Simulation summary

* bare (111) face of copper, reaction HfCp(NMe2)3 → C11H22HfN3* + H* (by C-H scission; HfCp(NMe2)3 = (cyclopentadienyl)tris(dimethylamido)hafnium) at a full inhibitor layer of isopropanol (bound by iPrOH → C3H7O* + ½ H2; 3.4 per nm²), in-plane cell area 1.48 nm², pressure of the gas 10 Pa: transition-state theory on r²SCAN+rVV10 (remark: not checked against measurements; a product has no bond to the surface, and might desorb; assumes that the H is carried off; the inhibitors move aside, over an unknown barrier; with estimated vibrations) log10 of the net rate per site in s⁻¹, ignoring competing reactions (150 °C) -7.7, log10 of the net rate per site in s⁻¹, ignoring competing reactions (250 °C) -6.7, log10 of the net rate per site in s⁻¹, ignoring competing reactions (350 °C) -6.0
* bare (110) face of tungsten, reaction [C4H9S]* + Mo(NMe2)4 → NMe2* + [C4H9S]Mo(NMe2)3 (Mo(NMe2)4 = tetrakis(dimethylamido)molybdenum) at a full inhibitor layer of butanethiol (bound by BuSH → C4H9S* + ½ H2; 6.1 per nm²), in-plane cell area 1.48 nm², pressure of the gas 10 Pa: transition-state theory on optB88-vdW//r²SCAN+rVV10 (remark: not checked against measurements; a structure isn't fully relaxed; an inhibitor lifts off the surface, over an unknown barrier; from a constrained structure, not a true saddle; its electronic state is in doubt; the final products' energy is unknown; with estimated vibrations) log10 of the net rate per site in s⁻¹, ignoring competing reactions (150 °C) -94.5, log10 of the net rate per site in s⁻¹, ignoring competing reactions (250 °C) -77.7, log10 of the net rate per site in s⁻¹, ignoring competing reactions (350 °C) -66.2
* amorphous HfO2 with 6.7 OH per 100 Å² of surface, reaction O-H* + Hf(NMe2)4 → O-Hf(NMe2)3* + HNMe2 (Hf(NMe2)4 = tetrakis(dimethylamido)hafnium) at a full inhibitor layer of isopropanol (bound by iPrOH + OH* → C3H7O* + H2O; 5.0 per nm²), less one molecule per cell,, in-plane cell area 1.19 nm², pressure of the gas 10 Pa: transition-state theory on optB88-vdW//r²SCAN+rVV10 (remark: not checked against measurements; one patch of a glass that a learned potential made; with estimated vibrations) log10 of the net rate per site in s⁻¹, ignoring competing reactions (150 °C) -24.3, log10 of the net rate per site in s⁻¹, ignoring competing reactions (250 °C) -20.7, log10 of the net rate per site in s⁻¹, ignoring competing reactions (350 °C) -18.2
* amorphous SiO2 with 4.1 OH per nm², reaction O-H* + HfCl4 → O-HfCl3* + HCl at a full inhibitor layer of benzoic acid (bound by PhCOOH + OH* → C7H5O2* + H2O; 3.4 per nm²), less one molecule per cell,, 1.45 nm² cell, gas at 10 Pa: transition-state theory on HSE06-D3(BJ)//r²SCAN+rVV10 (remark: not checked against measurements; one patch of a glass that a learned potential made; the slab has a lower form; with estimated vibrations) log10 of the net rate per site in s⁻¹, ignoring competing reactions (150 °C) -0.5, log10 of the net rate per site in s⁻¹, ignoring competing reactions (250 °C) 2.0, log10 of the net rate per site in s⁻¹, ignoring competing reactions (350 °C) 2.5
* bare (0001) face of ruthenium, reaction Ru(tmm)(CO)3 → Ru(tmm)(CO)2* + CO* (Ru(tmm)(CO)3 = tricarbonyl(trimethylenemethane)ruthenium) at a full inhibitor layer of (3-aminopropyl)triethoxysilane (bound by APTES → SiC9H22NO3* + ½ H2; 1.3 per nm²), in-plane cell area 1.57 nm², pressure of the gas 10 Pa: transition-state theory on rev-vdW-DF2//r²SCAN+rVV10 (remark: not checked against measurements; from a constrained structure, not a true saddle; the inhibitors move aside, over an unknown barrier; the rate leaves out the wait in a deeper state, so may be far too fast; the top may be a constrained point on the way into the layer; with estimated vibrations) log10 of the net rate per site in s⁻¹, ignoring competing reactions (150 °C) -2.9, log10 of the net rate per site in s⁻¹, ignoring competing reactions (250 °C) -2.6, log10 of the net rate per site in s⁻¹, ignoring competing reactions (350 °C) -2.4
* TiN(111), with a full layer of O in the places of the next N, and H on one O in three, carrying the product of O-H* + Ru(tmm)(CO)3 → O-Ru(CO)3(tmm·H)*, reaction Ru(CO)3(tmm·H)* + H2 → RuH(CO)3(tmm·H)* + H* (with that H on an atom that held the fragment), in-plane cell area 0.93 nm², pressure of the gas 10 Pa: transition-state theory on optB88-vdW//r²SCAN+rVV10 (remark: not checked against measurements; a by-product's leaving isn't counted; a product has no bond to the surface, and might desorb; from a constrained structure, not a true saddle; other bonds change too; the precursor's own reaction is doubtful; the product can fall back, so it assumes a further step that takes 1 s; the reference surface relaxed to a lower form; with estimated vibrations) log10 of the net rate per site in s⁻¹, ignoring competing reactions (150 °C) -8.4, log10 of the net rate per site in s⁻¹, ignoring competing reactions (250 °C) -8.8, log10 of the net rate per site in s⁻¹, ignoring competing reactions (350 °C) -9.0, log10 of the net rate per site in s⁻¹, ignoring competing reactions (450 °C) -9.2